r2SCAN+U predicts that monoclinic KCrH2F6 (C2/c, monoclinic) has a calculated band gap of 3.6 eV. HSE06 gives Ni2PdCuN (P4/mmm) a calculated band gap of 0.0 eV. r²SCAN predicts that cubic Ba12SrAu6 (Im-3, cubic) has a calculated band gap of 0.0 eV. HSE06 predicts that InGeF5 (C2/m) has a calculated band gap of 4.0 eV. r²SCAN gives monoclinic Ac2TcO6 (P2_1/c, monoclinic) a calculated band gap of 0.1 eV. HSE06 predicts that trigonal LiAlVF6 (P-31c, trigonal) has a calculated band gap of 4.7 eV. r2SCAN+rVV10 predicts that monoclinic CaCm2Te4 (P2/m, monoclinic) has a calculated band gap of 1.0 eV. HSE06 gives trigonal Sc3TeCl7 (P3m1, trigonal) a calculated band gap of 3.2 eV. HSE06 predicts that antiperovskite Yb3SnO (Pm-3m) has a calculated band gap of 0.0 eV. r²SCAN gives orthorhombic NaMgF3 (Cmcm, orthorhombic) a calculated band gap of 7.9 eV. HSE06 predicts that monoclinic CsNi(CO3)2 (C2/c, monoclinic) has a calculated band gap of 0.0 eV. HSE06 gives monoclinic Nb7Se12 (C2/m, monoclinic) a calculated band gap of 0.0 eV. HSE06 gives C4H7NO6P2S2 (P-1) a calculated band gap of 3.9 eV. HSE06 predicts that rhombohedral EuSnBr4 (R-3m, rhombohedral) has a calculated band gap of 1.7 eV. HSE06 predicts that CeYO2S (P3m1) has a calculated band gap of 2.7 eV. HSE06 predicts that Sr2SnSe4 (P21/m) has a calculated band gap of 2.2 eV. r²SCAN predicts that rhombohedral Li3Pt2In3 (R3m, rhombohedral) has a calculated band gap of 0.0 eV. HSE06 predicts that trigonal Pu2H2IBr3 (P3m1, trigonal) has a calculated band gap of 2.7 eV. HSE06 predicts that monoclinic Rb3Na2NpO6 (C2/m, monoclinic) has a calculated band gap of 3.3 eV. HSE06 predicts that Na2AgTcF8 (Cmmm) has a calculated band gap of 2.1 eV. HSE06 gives orthorhombic Rb2TiO3 (Cmce, orthorhombic) a calculated band gap of 5.6 eV. HSE06 gives rhombohedral Rb2BiTeO6 (R-3m, rhombohedral) a calculated band gap of 0.0 eV. HSE06 predicts that cubic Sr4Fe3InO12 (Im-3m, cubic) has a calculated band gap of 0.0 eV. HSE06 gives monoclinic Cs5S2F (C2/c, monoclinic) a calculated band gap of 3.3 eV. HSE06 gives tetragonal Ca3FeAlZr2SiO12 (I-42d, tetragonal) a calculated band gap of 4.5 eV. r2SCAN+rVV10 gives triclinic C9H8INO2S (P-1, triclinic) a calculated band gap of 2.9 eV. r²SCAN predicts that CaNi2Zn5 (Immm) has a calculated band gap of 0.0 eV. HSE06 gives C7H7NO5 (P21/c) a calculated band gap of 4.8 eV. HSE06 predicts that orthorhombic BeGeAsP (I2_12_12_1, orthorhombic) has a calculated band gap of 1.4 eV. r²SCAN gives cubic YAl4Sn (F-43m, cubic) a calculated band gap of 0.0 eV. r²SCAN predicts that WCoNi4 (C2/m) has a calculated band gap of 0.0 eV. HSE06 gives hexagonal BiPd2Te2 (P6_3/mmc, hexagonal) a calculated band gap of 0.0 eV.